formula & case & functional & remark & result \\
\hline
baddeleyite-type hafnium(IV) oxide & hydrogen at an interstitial site complexed with nitrogen at an interstitial site, total magnetization (μB): 1 for q = +3, 0 for q = +2, metastable minimum for q = +2 & r2SCAN & the pair isn't bound at some charges; the host also self-traps holes; from an extrapolated curve; such barriers missed their lab check, and real ones can be far lower & classical activation energy for hole capture at charge +2, from the CC diagram 0.09 eV; hole capture barrier from Marcus theory (initial charge state +2) 0.09 eV \\
wurtzite gallium mononitride & missing gallium atom, N↑ − N↓ equivalent to 2 μB at q = -1 and 1 μB at q = -2 & DD-r²SCAN & from an extrapolated curve; such barriers missed their lab check, and real ones can be far lower & classical e⁻ capture barrier (CCD curve crossing, q$_{initial}$ = -1) 0.35 eV; classical activation energy for hole capture at charge -2, from the CC diagram 1.37 eV \\
β-trisilicon tetranitride & silver-on-silicon substitution, N↑ − N↓ equivalent to 2 μB at q = -1 and 1 μB at q = -2 & HISS & from an extrapolated curve; such barriers missed their lab check, and real ones can be far lower & classical activation energy for hole capture at charge -2, from the CC diagram 1.21 eV \\